(010)-oriented CdN<sub>2</sub>Sn surface (Pmc2<sub>1</sub>) by r²SCAN → E<sub>surf</sub> 0.95 J/m²
Bi<sub>4</sub>S<sub>9</sub>Sb<sub>2</sub> (P2<sub>1</sub>/m) by r2SCAN+rVV10 → E<sub>form</sub> -0.40 eV per atom
Cd2ZnTe2Se (Cmc21) by r²SCAN → ε<sub>∞</sub> (r2SCAN) 7.15
Co16Ru47Hg (Cm) by r²SCAN → cell volume per atom 12.9 Å^3/atom
(10-1)-oriented CoFeSi<sub>2</sub> surface (P2<sub>1</sub>), slab: large by r²SCAN → DFT-r2SCAN H<sub>2</sub>O adsorption energy -0.29 eV, DFT-r2SCAN NH<sub>3</sub> adsorption energy -0.72 eV, H<sub>2</sub>O adsorption energy minus NH<sub>3</sub> adsorption energy with the r2SCAN meta-GGA functional 0.428 eV
Ca2FeN2 (C2/m) by r²SCAN → cell volume per atom 15.6 Å^3/atom
AlC<sub>4</sub>Ti<sub>3</sub> (Pm-3m), Co interstitial by r²SCAN (remark: with the framework broken) → binding energy of a single interstitial Co atom -1.86 eV
In<sub>4</sub>Rb (I4/mmm) by r2SCAN+rVV10 → net magnetic moment μ 0.00 μB per atom
(221)-oriented CoNb<sub>4</sub>Si surface (P4/mcc), spin-paired calculation by r²SCAN → E<sub>surf</sub> 2.71 J/m²
SSb<sub>4</sub>Sc<sub>5</sub> (R-3m) by r2SCAN+rVV10 → mass density 5.25 g cm⁻³, energy relative to competing phases 42 meV atom⁻¹, energy of cohesion 4.83 eV per atom, D(E<sub>F</sub>) 0.25 per eV per atom
Mo<sub>4</sub>N<sub>3</sub> (I4/mmm) by r²SCAN → cell volume per atom 11.0 Å^3/atom
BaPt5Si2 (Immm), (100) surface by r²SCAN → work function 4.07 eV